Within r2SCAN meta-GGA, BaPtN [P42/mmc] is found to have a density of states within about 0.4 eV of the Fermi level of 0.290 states/eV per atom.
Within r2SCAN+D3(BJ)-ATM, a Br substitutional on Se (site 3 of 4) in ordered PtSe1.6Te0.4 [P-3m1] (1 in 24) is found to have a density of states within about 0.4 eV of the Fermi level of 0.261 states/eV per atom.
UAgCu4 [F-43m] was studied in DFT (PBEsol) (remark: not the ground state), where its density of states within about 0.4 eV of the Fermi level equals 1.498 states/eV per atom, its spin polarisation near the Fermi level equals 70.75 % and its largest spin moment on one atom equals 1.441 μB.
The neutral Ru vacancy (next to 4 Al and 4 Nb) in TiNb2Ru6Al3 [I4/mmm] (24-atom cell) was studied in HSE03, where its density of states within about 0.4 eV of the Fermi level equals 0.277 states/eV per atom.